{"compound": "hafnium molybdenum arsenide (HfMoAs₄)", "space_group": "No. 8", "method": "DFT-PBEsol", "remark": "doubtful: the gap is so narrow that the bands may be crossed or inverted", "calculated lowest direct bandgap [eV]": 0.053}
{"compound": "perovskite CsCdF₃", "method": "DFT-PBEsol", "enthalpy of formation [eV/atom]": -2.45}
{"compound": "tungsten silicide (WSi₂)", "space_group": "No. 225", "method": "LAK", "remark": "doubtful", "⟨v_F⟩ [10⁵ m/s]": 5.446}
{"compound": "MnCoS2", "space_group": "R-3m", "method": "DFT-PBEsol", "calculated band gap [eV]": 0.00}
{"compound": "W4S5Te3", "space_group": "Cm", "system": "-3.6% biaxial strain in the (100) plane, other dimensions held", "method": "PBE+D3(BJ)", "mean nearest-neighbor separation [Å]": 2.462, "shortest W–neighbor distance in the first coordination shell [Å]": 2.371, "distance from W to its farthest first-shell neighbor [Å]": 2.719}
{"compound": "rhombohedral GeTe", "system": "+1.5% (0001) biaxial strain", "method": "GW (G₀W₀@LDA)", "calculated lowest direct bandgap [eV]": 0.626}
{"compound": "V3MnP3", "space_group": "C2/m", "method": "DFT-PBE", "volume [Å^3/atom]": 12.8}
{"compound": "Mg2HfSnO6", "space_group": "Fm-3m", "system": "at 4.5 GPa", "method": "GLLB-SC", "electron effective mass [m_e]": 0.40}
{"compound": "HfZrW₂Mo₂ intermetallic", "space_group": "No. 44", "method": "DFT-PBEsol", "volume [Å^3/atom]": 17.8}
{"compound": "IrCo₂Al intermetallic", "space_group": "No. 123", "method": "PET-OMat-S (machine-learned potential)", "remark": "without LO-TO splitting", "highest-frequency Γ mode without LO–TO splitting [cm-1]": 314}
{"compound": "vanadium niobium selenide (VNbSe₄)", "space_group": "No. 187", "system": "-0.8% (0001) biaxial strain", "method": "PBE+D3(BJ)", "strain perpendicular to the (0001) plane [%]": 0.333}
{"compound": "TaMo₃S₆Se₂", "space_group": "No. 6", "system": "+1% (001) biaxial strain", "method": "GFN1-xTB (tight binding)", "density of states N(E) averaged over approximately E_F ± 0.4 eV [states/eV per atom]": 0.342}
{"compound": "Ta₅Ti₂Ru₇ intermetallic", "space_group": "No. 123", "system": "-0.75% (001) biaxial strain", "method": "DFT-PBEsol", "density of states N(E) averaged over approximately E_F ± 0.4 eV [states/eV per atom]": 0.786, "strain energy per atom [meV/atom]": 1.868, "average in-plane stress (tensile positive) [GPa]": -2.383}
{"compound": "cubic CaF₂", "system": "under uniaxial strain of -0.5% in the [001] direction", "method": "PBE+D3(BJ)", "lowest zone-centre optic mode frequency (negative when imaginary) [cm-1]": 248.1}
{"compound": "HfZrGe₂O₈", "space_group": "No. 82", "system": "+0.75% (100) biaxial strain", "method": "DFT-PBEsol", "volume [Å^3/atom]": 10.4}
{"compound": "VZrPTe₂", "system": "2D slab", "method": "DFT (LDA)", "remark": "doubtful", "conduction band minimum below the vacuum level [eV]": 4.85}